formula; space group; system; theory; remark; result
α-GeSe; Pnma; Mo on Ge's site; DD-RSH-CAM; this charge state isn't settled; "minimum Mo–Se interatomic distance in charge state +1 2.55 Å; off-centre displacement of the Mo atom at charge +1 0.81 Å; minimum Mo–Se interatomic distance in charge state 0 2.57 Å; off-centre displacement of the Mo atom at charge 0 0.92 Å; minimum Mo–Ge interatomic distance in charge state -1 2.53 Å; off-centre displacement of the Mo atom at charge -1 0.95 Å"
Mo_Hf defect in a free-standing 1T-HfSe2 monolayer; -; -; HSE; "a carrier spreads over the cell; such sites, shapes and spins missed their lab check"; "d_NN(Mo–Se), q = 0 2.65 Å; atomic charge of Mo by Bader partitioning, total charge 0 1.20 e"